When InSeCl in Pmmn is calculated with HSE06+D3, the formation energy per atom is -0.91 eV/atom.